Computed values

Q: What does optB86b-vdW on r2SCAN geometries give for vacancy-mediated migration of Ir in gold dialuminide (AuAl₂) (space group Fm3̄m, no. 225) (substitutional on the Al site, paired with V_Al) (remark: not checked against measurements)?
A: The solute–vacancy binding enthalpy at 0 K (positive when the pair is bound) is 1.28 eV.